Calculated properties

| compound | space group | theory | average volume per atom [Å3/atom] |
|---|---|---|---|
| Cd3Sc3P3SeS2 | Cm | BEEF-vdW | 27 |